LiAuTe2 (space group #156)
functional: r2SCAN
resistivity–mean free path product in the basal plane: 12.29 10⁻¹⁶ Ω m²
ρλ along the c-axis: 193.6 10⁻¹⁶ Ω m²

Ag2Cu3 (space group #166)
functional: PBEsol
resistivity–mean free path product in the basal plane: 9.485 10⁻¹⁶ Ω m²
ρλ along the c-axis: 12.56 10⁻¹⁶ Ω m²
Poisson's ratio (Voigt–Reuss–Hill average): 0.335
longitudinal sound speed in the polycrystalline material: 4.491 km s⁻¹
polycrystalline transverse sound velocity: 2.236 km s⁻¹
elastic Debye temperature θ_D: 305.8 K

VTaNb (space group #156), lattice fixed to that of TiTaNb
functional: PBEsol
resistivity–mean free path product in the basal plane: 6.167 10⁻¹⁶ Ω m²
ρλ along the c-axis: 5.449 10⁻¹⁶ Ω m²

CaAlNbIr2 (space group #119)
functional: PBEsol
resistivity–mean free path product in the basal plane: 15.72 10⁻¹⁶ Ω m²
ρλ along the c-axis: 12.92 10⁻¹⁶ Ω m²
Poisson's ratio (Voigt–Reuss–Hill average): 0.386
longitudinal sound speed in the polycrystalline material: 4.508 km s⁻¹
polycrystalline transverse sound velocity: 1.940 km s⁻¹
elastic Debye temperature θ_D: 244.8 K

TiPdS2 (space group #187)
functional: r2SCAN
resistivity–mean free path product in the basal plane: 17.18 10⁻¹⁶ Ω m²
ρλ along the c-axis: 12.61 10⁻¹⁶ Ω m²

PtCuZn (space group #107)
functional: r2SCAN
resistivity–mean free path product in the basal plane: 11.40 10⁻¹⁶ Ω m²
ρλ along the c-axis: 10.06 10⁻¹⁶ Ω m²

BaRu2BP (space group #107)
functional: PBEsol
resistivity–mean free path product in the basal plane: 28.70 10⁻¹⁶ Ω m²
ρλ along the c-axis: 54.74 10⁻¹⁶ Ω m²
Poisson's ratio (Voigt–Reuss–Hill average): 0.266
longitudinal sound speed in the polycrystalline material: 4.875 km s⁻¹
polycrystalline transverse sound velocity: 2.752 km s⁻¹
elastic Debye temperature θ_D: 346.3 K

cubic ZrN, uniaxial [111] strain of +3%
functional: PBEsol
resistivity–mean free path product in the basal plane: 6.893 10⁻¹⁶ Ω m²
ρλ along the c-axis: 6.983 10⁻¹⁶ Ω m²
E(ε) − E(0): 10.68 meV per atom
axial stress under uniaxial loading (tensile positive): 9.848 GPa

In (space group I4/mmm), +2% uniaxial strain along [001]
functional: r2SCAN
resistivity–mean free path product in the basal plane: 7.661 10⁻¹⁶ Ω m²
ρλ along the c-axis: 6.919 10⁻¹⁶ Ω m²

TaPdAl (space group #107)
functional: r2SCAN
resistivity–mean free path product in the basal plane: 13.79 10⁻¹⁶ Ω m²
ρλ along the c-axis: 25.06 10⁻¹⁶ Ω m²

RhPdZn2 (space group P4/mmm)
functional: PBEsol
resistivity–mean free path product in the basal plane: 13.65 10⁻¹⁶ Ω m²
ρλ along the c-axis: 16.29 10⁻¹⁶ Ω m²
Poisson's ratio (Voigt–Reuss–Hill average): 0.315
longitudinal sound speed in the polycrystalline material: 5.242 km s⁻¹
polycrystalline transverse sound velocity: 2.723 km s⁻¹
elastic Debye temperature θ_D: 382.4 K

Sc2SeP (space group R3m)
functional: r2SCAN
resistivity–mean free path product in the basal plane: 13.89 10⁻¹⁶ Ω m²
ρλ along the c-axis: 85.77 10⁻¹⁶ Ω m²